Computed values

With r2SCAN meta-GGA, we obtain for MgSc2Te4 (space group Ama2) (remark: doubtful) a mean electron effective mass of 2.13 m_e. In the lab, unstrained UAsTe (UGeTe type, I4/mmm) shows a band gap of 0 eV (metallic, no gap). Calculations on UAsTe (space group P4/nmm) (+4.5% biaxial strain in the (001) plane) with GGA-PBEsol yield a calculated band gap of 0.00 eV. With rev-vdW-DF2, we obtain for C1 F1 N1 (space group Imm2) (remark: doubtful) a hole mass (harmonic mean over directions) of 3.881 m_e. With PBEsol+D3(BJ), we obtain for CO2 (space group P42/mnm) (at 0.5 GPa) a calculated band gap of 6.57 eV. Calculations on Bi2 Li3 Lu1 (space group P-3m1) with HSE06 hybrid DFT (remark: doubtful: it includes the strain energy of another functional's geometry) yield a formation energy of -0.75 eV/atom. Calculations on As4 Ge1 Hg2 Si1 (space group Fmm2) with PET-OMat-S (machine-learned potential) yield a volume of 26.1 Å³/atom. Calculations on C12H14Cl2N2O8 (space group P-1) (at 3 GPa) with evGW@r²SCAN yield a calculated smallest direct gap of 6.946 eV. Calculations on Ba1 Mo2 O11 Se2 (space group Cmc21) (+1.5% biaxial strain in the (010) plane) with optB88-vdW yield a mean electron effective mass of 2.17 m_e.